Calculated properties

Q: What does MPB, on r²SCAN with the gap of G0W0 from r²SCAN give for SrLaGaO4 [Cmcm] (gap: G0W0, wavelength: 450, height: 90)?
A: The least pitch of two waveguides at 450 nm is 865 nm.

Task: estimate the MPB, on r²SCAN with the gap of HSE06 result for CsNbB2O6 [Pmn21].
Answer: least pitch of two waveguides at 450 nm 1085 nm

Q: What does MPB, on r²SCAN with the gap of HSE06 give for cubic perovskite ZrBaO₃?
A: The least pitch of two waveguides at 450 nm is 762 nm.

Task: estimate the MPB, on r²SCAN with the gap of HSE06 result for SnLiCl₃ [R3c].
Answer: least pitch of two waveguides at 450 nm 868 nm

Task: estimate the MPB, on r²SCAN with the gap of HSE06 result for AlSrSiN₃ [P2₁].
Answer: least pitch of two waveguides at 450 nm 701 nm

Q: What does MPB, on r²SCAN with the gap of HSE06 give for SnZrO₄ [Cmmm]?
A: The least pitch of two waveguides at 450 nm is 752 nm.

Task: estimate the MPB, on r²SCAN with the gap of HSE06 result for NbScO₄ [Cmmm].
Answer: least pitch of two waveguides at 450 nm 562 nm